one-shot HSE06 on r2SCAN+rVV10 orbitals and geometries run on unsupported (011) nanosheet comprising 8 cationic layers of m-ZrO₂ (P21/c), with 3 × (O added as a peroxide) on each face per 38 Å² cell (remark: not checked against measurements; the k-mesh can miss a band edge) finished: energy from the valence band maximum to the vacuum level (average of both surfaces) = 7.92 eV, electron affinity χ (two-surface average) = 2.96 eV, calculated VBM–CBM gap (counting any surface states) = 4.96 eV
HSE06 on r2SCAN+rVV10 geometries run on substrate-free HfO₂ film 8 cation layers thick, cut parallel to the (100) plane of the tetragonal P42/nmc crystal, indexed on a 3.6 × 3.6 × 5.2 Å cell, at -3% biaxial strain, bare (remark: not checked against measurements; the film left that phase as it relaxed, and what it became depends on the search; the k-mesh can miss a band edge) finished: energy from the valence band maximum to the vacuum level (average of both surfaces) = 6.79 eV, electron affinity χ (two-surface average) = 1.96 eV, calculated VBM–CBM gap (counting any surface states) = 4.83 eV
r2SCAN+rVV10 run on free-standing rock-salt (Fm-3m) MgO(100) slab with 8 cation layers, 2×2 cell, with 2 HF taken up on each face per 35 Å² cell (remark: the same calculation in HSE06 missed its lab check; sensitive to the arrangement of H; the k-mesh can miss a band edge) finished: ionisation energy from the bulk band edge (mean of both faces) = 6.58 eV
one-shot HSE06 on r2SCAN+rVV10 orbitals and geometries run on free-standing slab model of the anatase (I41/amd) TiO₂ (110) surface containing 13 cation layers, bare (remark: not checked against measurements; the k-mesh can miss a band edge) finished: energy from the valence band maximum to the vacuum level (average of both surfaces) = 7.96 eV
r2SCAN+rVV10 run on unsupported (1̄01) nanosheet comprising 8 cationic layers of m-Hf₀.₅Zr₀.₅O₂ (P21/c), Hf and Zr in alternate planes, with 3 × (O added as a peroxide) on each face per 35 Å² cell (remark: the same calculation in HSE06 missed its lab check; the k-mesh can miss a band edge) finished: ionisation energy from the bulk band edge (mean of both faces) = 8.47 eV
one-shot HSE06 on r2SCAN+rVV10 orbitals and geometries run on free-standing (10-10) film of 4 cation layers cut from hexagonal (P-3m1) La2O3, indexed on a 3.9 × 3.9 × 6.1 Å cell, bare (remark: not checked against measurements; it may have no barrier to the lower form; only metastable; the k-mesh can miss a band edge) finished: ionization energy of the surface with the higher vacuum level = 5.68 eV, E_vac − E_VBM at the surface with the lower E_vac = 5.65 eV, EA (higher-vacuum-level surface) = 1.42 eV, electron affinity (EA) on the lower-vacuum-level side = 1.39 eV, calculated VBM–CBM gap (counting any surface states) = 4.26 eV